monolayer MoSe2/Ir(111) interface
functional: r2SCAN+rVV10
unrelaxed work of separation: 1.224 J/m²
spacing: 2.461 Å
work function of the contact: 5.604 eV
change of vacuum level on adding the sheet: -0.927 eV

monolayer GaTe on Sc(0001)
functional: r2SCAN+rVV10
remark: the sheet didn't stay whole
unrelaxed work of separation: 2.864 J/m²
spacing: 2.316 Å
work function of the contact: 3.518 eV
change of vacuum level on adding the sheet: 0.911 eV

monolayer MoSSe (S side down)/HfTe2 interface
functional: r2SCAN+rVV10
unrelaxed work of separation: 0.266 J/m²
spacing: 3.487 Å
work function of the contact: 4.884 eV
change of vacuum level on adding the sheet: -0.679 eV

monolayer SnO/TiTe2 interface
functional: r2SCAN+rVV10
unrelaxed work of separation: 0.228 J/m²
spacing: 3.738 Å
work function of the contact: 5.022 eV
change of vacuum level on adding the sheet: -0.241 eV

monolayer PtS2/ZrN(100) interface
functional: r2SCAN+rVV10
remark: the sheet didn't stay whole
unrelaxed work of separation: 2.023 J/m²
spacing: 2.657 Å
work function of the contact: 2.240 eV
change of vacuum level on adding the sheet: 2.909 eV

monolayer MoSe2/As(0001) interface
functional: r2SCAN+rVV10
unrelaxed work of separation: 0.261 J/m²
spacing: 3.58 Å
work function of the contact: 4.377 eV
change of vacuum level on adding the sheet: -0.012 eV

monolayer WSi2N4/Nb2CS2 interface
functional: r2SCAN+rVV10
unrelaxed work of separation: 0.335 J/m²
spacing: 3.258 Å
work function of the contact: 5.777 eV
change of vacuum level on adding the sheet: -0.589 eV

monolayer WSSe (S side down) on CoSi2(111)
functional: r2SCAN+rVV10
unrelaxed work of separation: 0.375 J/m²
spacing: 3.097 Å
work function of the contact: 5.287 eV
change of vacuum level on adding the sheet: -0.877 eV